1. CoPdO4 (P2/c): r2SCAN+U cell volume per atom 9 A^3/atom
2. PdIn<sub>2</sub>Se<sub>4</sub> (P2<sub>1</sub>/c): r2SCAN+rVV10 cell volume per atom 25 A^3/atom
3. Ba2PdTeO6 (I4/m): DFT-r2SCAN net magnetization 0.0 μB/atom
4. InGeO (P2/m): DFT-r2SCAN cell volume per atom 20 A^3/atom
5. Fe<sub>4</sub>Rh<sub>3</sub>Pd (Im-3m), double counting: fixed, bands: r2scan, kelvin: 600: r2SCAN+DMFT at 600 K with a fixed double counting magnetic-ion share of the DMFT DOS at the gap edge where that share is smaller (0 if gapless or if a wide band sets the gap) 0.00 %, mean persistent Fe moment (DMFT) 2.82 Bohr magnetons
6. Zr<sub>5</sub>O<sub>2</sub>N<sub>4</sub>I<sub>4</sub> (Pmm2): DFT-HSE06 calculated direct band gap 2.54 eV, calculated band gap with SOC 2.27 eV
7. BaVSe<sub>4</sub> (P-1): DFT-r2SCAN (remark: the magnetic order is undecided) net magnetization 0.0 μB/atom
8. MnNiAs (P4/nmm): DFT-r2SCAN bulk modulus B 111 GPa